Simulation summary

DFT (r2SCAN) predicts that Zr4MnCu3 (P4/mmm) has a magnetisation μ0M of 0.035 T and a spin polarisation at the Fermi level of -6 %.
r2SCAN+rVV10 predicts that Lu2BaTe4 (Pnma) has a conduction-band density-of-states effective mass of 0.47 mₑ, an effective density of states in the conduction band at 300 K of 8.1e+18 cm^-3, a splitting between the lowest and second-lowest conduction bands of 0.25 eV, a hole effective mass of 0.48 mₑ, a m*_DOS,h of 0.72 mₑ and a VB effective density of states at 300 K of 1.5e+19 cm^-3.
r2SCAN+rVV10 gives C6H8N2O2S2 (P2_1/c) a C 2p electron count per atom (filled states) of 2.7, a centre of gravity of the occupied C 2p states with respect to the top of the valence band of -5.44 eV, a H 1s electron count per atom (filled states) of 0.6, a centre of gravity of the occupied H 1s states with respect to the top of the valence band of -5.53 eV, an O 2p electron count per atom (filled states) of 4.8 and a centre of gravity of the occupied O 2p states with respect to the top of the valence band of -4.01 eV.
DFT (r2SCAN) gives SnHgCa2 (Fm-3m) a formation energy from the elements of -0.73 eV per atom.
DFT (r2SCAN) gives Ru2MgBa3O9 (P-3m1) an average spin moment ms per Ru site including the moments it induces of 2.68 μ_B.
r2SCAN+rVV10 predicts that ZnGdCsSe3 (Cmcm) has a cesium electric field gradient (Vzz) of 5.11 ×10²¹ V/m², an asymmetry parameter η of the Cs EFG tensor of 0.51, a magnitude of the Cs quadrupole coupling constant of 0.424 MHz, a highest pure quadrupole resonance frequency of cesium of 0.088 MHz, a gadolinium electric field gradient (Vzz) of 5.75 ×10²¹ V/m² and an asymmetry parameter η of the Gd EFG tensor of 0.27.
r2SCAN+U predicts that MgNi2P2O8 (C2/c) has a calculated Eg (direct) of 3.51 eV.
DFT (r2SCAN) gives Ir8MgSc3 (P3m1) a g(EF) of 0.42 per eV per atom.
DFT (r2SCAN) gives Mg3CuAl3Si2 (P-62m) a CIE L* of 81, an a* of 7, a b* value of -5 and a CIE 1976 a,b chroma of 9.
r2SCAN+rVV10 gives CeCs2I4Br2 (C2/m) a mean atoms-in-molecules (AIM) charge on Cs of 0.84 e, a mean atoms-in-molecules (AIM) charge on Ce of 1.91 e, a mean atoms-in-molecules (AIM) charge on I of -0.59 e and a mean atoms-in-molecules (AIM) charge on Br of -0.63 e.
r2SCAN+rVV10 gives CsNaTlBr3 (P21/m) a calculated SOC-corrected minimum direct gap of 3.41 eV.
DFT (r2SCAN) predicts that double perovskite ReBa2LiO6 has a shear modulus G of 48.9 GPa, a Young's modulus of elasticity of 125 GPa, a ν of 0.28, a density ρ of 6.99 g/cm^3, a bulk modulus of 94.4 GPa and a universal anisotropy index (5G_V/GR + KV/KR − 6) of 0.98.
DFT (r2SCAN) predicts that Al2Cu2Ca (I4/mmm) has a formation energy from the elements of -0.29 eV per atom.
DFT (r2SCAN) predicts that In6IrMg12 (R-3) has an imaginary part of the interband dielectric function at 0.5 eV of 171, an imaginary part of the interband dielectric function at 0.75 eV of 111, an imaginary part of the interband dielectric function at 1 eV of 79, an imaginary part of the interband dielectric function at 1.25 eV of 55, an imaginary part of the interband dielectric function at 1.5 eV of 37 and an imaginary part of the interband dielectric function at 2 eV of 22.
DFT (r2SCAN) gives ScPd4In3 (I4/mmm) a nearest-neighbour Pd–In distance of 2.83 Å and a nearest-neighbour Sc–Pd distance of 2.83 Å.
DFT (r2SCAN) predicts that Heusler SnCaLi2 has a real permittivity ε′ at 633 nm of 15 and an ε2 at 633 nm of 11.
DFT (r2SCAN) predicts that Cr2CoIr (I4/mmm) has a nearest-neighbour Co–Ir distance of 2.58 Å and a nearest-neighbour Cr–Cr distance of 2.58 Å.
r2SCAN+rVV10 gives La8GeAs5 (I-4) a total magnetic moment per atom of 0.00 μ_B/atom.
r2SCAN+U predicts that VLiCs2F6 (C2/m) has a calculated bandgap of 1.81 eV.
DFT (r2SCAN) predicts that AcPtPuO6 (P-31c) has a VB effective density of states at 300 K of 7.7e+20 cm^-3, an energy offset ΔE to the next same-spin valence band of 0.00 eV and an energy distance to the opposite-spin VBM of 0.24 eV.
r2SCAN+rVV10 predicts that Li(NH3)I (Cmc21) has a mean atoms-in-molecules (AIM) charge on Li of 0.89 e, a mean atoms-in-molecules (AIM) charge on N of -1.23 e, a mean atoms-in-molecules (AIM) charge on H of 0.39 e and a mean atoms-in-molecules (AIM) charge on I of -0.84 e.
DFT (r2SCAN) predicts that SrAl2Ge2 (Pnma) has an ωp of 0.58 eV, an RMS Fermi velocity of 2.61 ×10⁵ m/s, an interconnect figure of merit ρλ of 430 ×10⁻¹⁶ Ω m², a minimum plasma energy ħω_p of 0.32 eV, an ωp,max of 0.82 eV and a ρλ product along the best axis of 247 ×10⁻¹⁶ Ω m².
r2SCAN+U gives Mo3Rb2CsF12 (R-3m) a Cs 5p electron count per atom (filled states) of 6.0, a centre of gravity of the occupied Cs 5p states with respect to the top of the valence band of -6.68 eV, a Rb 4p electron count per atom (filled states) of 6.0, a centre of gravity of the occupied Rb 4p states with respect to the top of the valence band of -9.75 eV, a Mo 4d electron count per atom (filled states) of 3.8 and a centre of gravity of the occupied Mo 4d states with respect to the top of the valence band of -2.78 eV.
DFT (r2SCAN) predicts that Sn4PdIr3Ba2 (P-4m2) has a bare intraband plasma frequency ħω_p of 3.42 eV, a lowest unscreened intraband plasma energy over electric-field directions of 1.71 eV, a lowest plasmon energy of 11.82 eV, a Q_LSP (−ε′/ε″) at 633 nm of 0.33, a solar-weighted absorptance of an optically thick sample of 41 % and a visible light transmission (VLT) through a 10 nm film of 36 %.